{"formula": "isolated slab of 4 cation layers cleaved from bulk rutile TiO₂ (P42/mnm) along the (110) plane", "case": "2×1 lateral supercell (A = 38 Å²), top and bottom surfaces each carrying 2 HCl", "xc": "one-shot HSE06 on r²SCAN+rVV10 orbitals and geometries", "remark": "not checked against measurements; sensitive to the arrangement of H; one-shot gaps come out too wide in this compound; the k-mesh can miss a band edge", "average bulk-based EA of the two surfaces [eV]": 4.34}
{"formula": "a free-standing (101) film of 8 cation layers cut from tetragonal (P42/nmc) HfO2", "case": "indexed on a 3.6 × 3.6 × 5.2 Å cell, with 4 × (O replaced by 2 F) on each face per 45 Å² cell", "xc": "one-shot HSE06 on r²SCAN+rVV10 orbitals and geometries", "remark": "not checked against measurements; it may have no barrier to the lower form; only metastable; the k-mesh can miss a band edge", "electron affinity from the bulk band edge for the surface with the higher vacuum level [eV]": 2.62, "electron affinity (EA) based on the bulk conduction band edge, on the side where the vacuum level is lower [eV]": 2.47}
{"formula": "unsupported (010) nanosheet comprising 6 cationic layers of orthorhombic Pca21-Hf₀.₅Zr₀.₅O₂", "case": "polar axis c, Hf and Zr in alternate planes, with 1 × (3 O replaced by 2 N) on each face per 27 Å² cell", "xc": "one-shot HSE06 on r²SCAN+rVV10 orbitals and geometries", "remark": "not checked against measurements; the k-mesh can miss a band edge", "electron affinity from the bulk band edge for the surface with the higher vacuum level [eV]": 2.38, "electron affinity (EA) based on the bulk conduction band edge, on the side where the vacuum level is lower [eV]": 0.99}
{"formula": "free-standing (101) slab of tetragonal (P42/nmc) ZrO₂ with 5 cation layers", "case": "hkl for a 3.6 × 3.6 × 5.2 Å cell, 1 O_ads (peroxo) per 45 Å² cell per side", "xc": "r²SCAN+rVV10", "remark": "not checked against measurements; the k-mesh can miss a band edge", "average bulk-based EA of the two surfaces [eV]": 3.61}
{"formula": "freestanding MgO thin film with (210) surfaces and 16 cation layers derived from the Fm-3m rocksalt structure", "case": "2×1 lateral supercell (A = 39 Å²), top and bottom surfaces each carrying 4 H₂O", "xc": "r²SCAN+rVV10", "remark": "not checked against measurements; sensitive to the arrangement of H; the k-mesh can miss a band edge", "average bulk-based EA of the two surfaces [eV]": -1.62}